compound & space group & system & method & remark & result \\
\hline
BaZrN2 & I-42d & - & SevenNet-l3i5 (machine-learned potential) & doubtful: it relaxed to a cell whose proportions differ from the given one's by over 8% & formation enthalpy -1.20 eV per atom \\
MgNi$_{5}$(100) surface & Cmmm & 10.7 Å film & SOGGA & - & vacuum work function 4.46 eV \\